{"compound": "3-hexyne adsorbed on Co(0001), with a full layer of H in fcc hollows", "system": "molecularly adsorbed at 1.19 per nm²", "method": "rev-vdW-DF2", "remark": "at best metastable, as a reacted form is lower in r2SCAN+rVV10", "shortest bond from adsorbate C to surface Co [Å]": 1.94}
{"compound": "CNC(CH2)NC on the Co/Si-terminated (100) surface of CoSi", "method": "rev-vdW-DF2", "shortest bond from adsorbate C to surface Co [Å]": 1.76, "longest C-N bond length within the adsorbate [Å]": 1.39, "C-C bond length within the adsorbate [Å]": 1.34, "C-H bond length within the adsorbate [Å]": 1.09}
{"compound": "Hacac adsorbed on Al/Co-terminated CoAl(110)", "system": "Hacac: acetylacetone (enol)", "method": "rev-vdW-DF2", "shortest bond from adsorbate C to surface Co [Å]": 1.98, "shortest bond from adsorbate O to surface Al [Å]": 1.99, "shortest bond from adsorbate O to surface Co [Å]": 2.02, "longest C-C bond length within the adsorbate [Å]": 1.51, "longest C-O bond length within the adsorbate [Å]": 1.47}
{"compound": "CO on bare CoSi2(111) terminated by a Si-Co-Si trilayer", "system": "molecularly adsorbed at 0.91 per nm²", "method": "RPBE", "shortest bond from adsorbate C to surface Co [Å]": 1.76}